Simulation summary

Q: What does r2SCAN+rVV10 give for the reaction SiMe2(NMe2)2 → C6H17N2Si* + H* (by C-H scission, with the H going to the surface's N; SiMe2(NMe2)2 = bis(dimethylamino)dimethylsilane) on bare (100) face of TiN (surface cell area 1.16 nm²)?
A: The newly formed H-N bond length in the product is 1.04 angstrom.

Task: estimate the r2SCAN+rVV10 result for the reaction CF3COOH → C2O2F3* + H* on amorphous Si3N4 with 4.3×10¹⁴ cm⁻² NH2 and 4.3×10¹⁴ cm⁻² NH (surface cell area 1.16 nm²) (remark: its edge-sharing tetrahedra may be unusually reactive; one patch of a glass that a learned potential made; the slab has a lower form).
Answer: newly formed H-N bond length in the product 1.07 angstrom